Calculated properties

When low-density amorphous InGaZnO4 (5.24 g/cm³) with an O vacancy (168-atom model no. 1, EF = E_CBM, chemical potential from ½O2) is calculated with HISS (remark: a learned potential made the glass; not checked against measurements; corrected for the glass's own relaxation), the E_f + Em (lowest formation energy, long-range migration barrier), q = +2 is 5.36 eV.